Computed values

| Formula | Symmetry | Case | Method | Remark | Atomic volume [Å3/atom] |
|---|---|---|---|---|---|
| trigonal Li2ThBi2 | #164 | at 3 GPa | LDA+SOC | - | 25.0 |
| tetragonal Au2AgSb | #123 | - | BLYP | - | 21.8 |
| rhombohedral GeC | #160 | - | r²SCAN | - | 11.9 |
| Ti3MoCu3 | R3m | - | MACE-MPA-0 (machine-learned potential) | - | 14.8 |
| trigonal CoPd2CuSn4 | #156 | - | r²SCAN+rVV10 | - | 18.6 |
| orthorhombic TaWIrNi5 | #38 | - | HSE | - | 12.3 |
| orthorhombic BaCu2SnS4 | #23 | - | GGA-PBEsol | - | 23.2 |
| monoclinic Ca2Pd6Ga | #12 | - | HISS | - | 18.2 |
| orthorhombic ZrTe5 | #63 | -1.5% uniaxial strain along [001] | r²SCAN+D3(BJ) | - | 33.4 |
| orthorhombic SbH3 | #40 | - | rev-vdW-DF2 | doubtful | 18.3 |
| ZrTiSn2Se2 | P4mm | - | revTPSS | - | 20.8 |
| hexagonal Ag3InSn2 | #191 | - | r²SCAN | - | 23.8 |
| monoclinic La4CoAg2 | #12 | at 6 GPa | HSE | - | 24.6 |
| trigonal K2ZnCoH6 | #164 | - | HSE | - | 13.1 |
| trigonal PdAuAgSn2 | #156 | - | OFR2 | - | 20.2 |
| CBr3F3Ge | C2/m | at 3 GPa | PET-OMat-S+D3(BJ) (machine-learned potential) | - | 20.2 |